the Cl2-induced oxidation in water of the Ga–As linkage in a Ga(OH)2(H2O)–AsH2 cluster representing GaAs (stepwise oxidation mechanism, 3 additional explicit waters, etchant concentration 1 mol/L) was studied in ωB97M-V/SMD//B3LYP-D4 (remark: this method missed its lab check; no saddle was found, so a constrained structure stands in for it; includes the metal's uptake of water; the metal may hold too few waters), where its electronic energy of the first transition state relative to the separated reactants (As-Cl forms and Cl-Cl breaks) equals -61.8 kJ/mol.
Within ωB97M-V/SMD//B3LYP-D4, neutral hydrolysis of the Si–C bond of the SiC or SiCO model cluster SiF3-CH2Si(OH)3 in water (+3 explicit H2O, pure H2O, associative) (remark: this method missed its lab check; no saddle was found, so a constrained structure stands in for it) is found to have an electronic energy of TS1 (Si–O bond formation) relative to the isolated reactants of -30.7 kJ/mol.